formula & system & functional & remark & result \\
\hline
amorphous Ga-Zn mixed oxide with a molar Ga-to-Zn ratio of 5:1 & Ga atom (bonded to 4 O at 1.83 to 1.89 Å) (the lower in coupling of 2 such), defect-free quenched configuration #3 & LAK on r2SCAN geometries & such values missed their lab check; a learned potential made the glass & ⁷¹Ga quadrupolar coupling constant C_Q 12.1 MHz \\
amorphous Ga$_2$O$_3$ (a-Ga$_2$O$_3$) & Ga atom (bonded to 4 O; 2.97 Å from the defect) at an O vacancy (charge 0; the missing O was bonded to 3 Ga; nearest metals Ga at 2.1 Å, Ga at 2.1 Å, Ga at 2.3 Å, Ga at 3.0 Å and Ga at 3.2 Å) & HSE06 on r2SCAN geometries & such values missed their lab check; a learned potential made the glass & ⁷¹Ga quadrupolar coupling constant C_Q -9.9 MHz \\
amorphous In-Ga mixed oxide with a molar In-to-Ga ratio of 1:1 & Ga atom (bonded to 4 O; 2.29 Å from the defect) at an O vacancy holding one H (charge -1; as H on metal; the missing O was bonded to 2 In and 1 Ga; nearest metals Ga at 1.5 Å, In at 1.8 Å, In at 2.3 Å, Ga at 3.0 Å and Ga at 3.3 Å) & HSE06 on r2SCAN geometries & such values missed their lab check; a learned potential made the glass; it may ionize in a larger cell; metals trap two of the electrons, and in HSE06 such forms are almost never as stable as charge +1 & ⁷¹Ga quadrupolar coupling constant C_Q 8.3 MHz \\
amorphous In-Ga mixed oxide with a molar In-to-Ga ratio of 1:5 & Ga atom (with a share of the trapped electrons; neighbours O at 1.93, 1.98 and 1.98 Å; nearest metal In at 2.66 Å; 1.83 Å from the defect) at an O vacancy (charge 0; the missing O was bonded to 1 In and 2 Ga; nearest metals In at 1.8 Å, Ga at 1.8 Å, Ga at 3.0 Å, Ga at 3.1 Å and Ga at 3.5 Å) & HSE06 on r2SCAN geometries & such values missed their lab check; a learned potential made the glass; the sign means little, as η is near 1 & ⁷¹Ga quadrupolar coupling constant C_Q -24.1 MHz; quadrupolar asymmetry 0.98 \\
amorphous Ga-Zn mixed oxide with a molar Ga-to-Zn ratio of 2:1 & Ga atom (bonded to 5 O at 1.90 to 2.10 Å), defect-free quenched configuration #6 & r2SCAN with semicore states & such values missed their lab check; a learned potential made the glass & ⁷¹Ga quadrupolar coupling constant C_Q -6.8 MHz \\
non-crystalline In–Ga–Zn oxide with [In]:[Ga]:[Zn] = 1:4:1 & Ga atom (bonded to 5 O; 3.90 Å from the defect) at an O vacancy (charge 0; the missing O was bonded to 1 In, 2 Ga and 1 Zn; nearest metals Ga at 1.5 Å, Zn at 1.8 Å, In at 2.3 Å, Ga at 2.8 Å and Zn at 3.1 Å) & LAK on r2SCAN geometries & such values missed their lab check; a learned potential made the glass & ⁷¹Ga quadrupolar coupling constant C_Q -21.3 MHz \\
amorphous Ga-Zn mixed oxide with a molar Ga-to-Zn ratio of 1:1 & Ga atom (bonded to 4 O; 3.42 Å from the defect) at an O vacancy holding one H (charge +1; as H on metal; the missing O was bonded to 1 Ga and 2 Zn; nearest metals Zn at 1.7 Å, Zn at 2.0 Å, Ga at 2.9 Å, Ga at 3.0 Å and Ga at 3.4 Å) & LAK on r2SCAN geometries & such values missed their lab check; a learned potential made the glass & ⁷¹Ga quadrupolar coupling constant C_Q 9.7 MHz \\
non-crystalline In–Ga–Zn oxide with [In]:[Ga]:[Zn] = 1:3:2 & Ga atom (bonded to 4 O; 3.44 Å from the defect) at an O vacancy holding one H (charge -1; as H on metal; the missing O was bonded to 2 In, 1 Ga and 1 Zn; nearest metals Ga at 2.1 Å, In at 2.2 Å, Zn at 2.2 Å, In at 2.4 Å and Zn at 3.2 Å) & LAK on r2SCAN geometries & such values missed their lab check; a learned potential made the glass; it may ionize in a larger cell; metals trap two of the electrons, and in HSE06 such forms are almost never as stable as charge +1 & ⁷¹Ga quadrupolar coupling constant C_Q 14.2 MHz \\
amorphous In-Ga oxide (In:Ga = 1:2) & Ga atom (bonded to 4 O; 3.88 Å from the defect) (the lower in coupling of 2 such) at an O vacancy holding two H (charge +2; as one H on metal and a hydroxyl; the missing O was bonded to 3 Ga; nearest metals Ga at 2.0 Å, Ga at 2.1 Å, Ga at 2.3 Å, Ga at 2.8 Å and Ga at 3.1 Å) & r²SCAN & such values missed their lab check; a learned potential made the glass & ⁷¹Ga quadrupolar coupling constant C_Q -9.9 MHz; quadrupolar asymmetry 0.51 \\
amorphous In-Ga mixed oxide with a molar In-to-Ga ratio of 2:1 & Ga atom (bonded to 4 O; 2.69 Å from the defect) at interstitial H (charge +1; as a hydroxyl; nearest metals Ga at 2.4 Å, In at 2.6 Å, Ga at 2.7 Å, In at 2.7 Å and Ga at 2.8 Å) & HSE06 on r2SCAN geometries & such values missed their lab check; a learned potential made the glass & ⁷¹Ga quadrupolar coupling constant C_Q -14.8 MHz \\
amorphous In-Ga mixed oxide with a molar In-to-Ga ratio of 3:1 & Ga atom (bonded to 4 O; 3.65 Å from the defect) at an O vacancy holding one H (charge +1; as H on metal; the missing O was bonded to 2 In and 2 Ga; nearest metals Ga at 1.9 Å, In at 2.3 Å, Ga at 2.4 Å, In at 2.5 Å and Ga at 3.4 Å) & HSE06 on r2SCAN geometries & such values missed their lab check; a learned potential made the glass; the structure isn't a minimum in HSE06; includes a lasting rearrangement of the glass & ⁷¹Ga quadrupolar coupling constant C_Q 22.8 MHz \\
non-crystalline In–Ga–Zn oxide with [In]:[Ga]:[Zn] = 2:3:1 & Ga atom (bonded to 4 O at 1.80 to 1.85 Å), defect-free quenched configuration #4 & LAK on r2SCAN geometries & such values missed their lab check; a learned potential made the glass & ⁷¹Ga quadrupolar coupling constant C_Q -9.9 MHz \\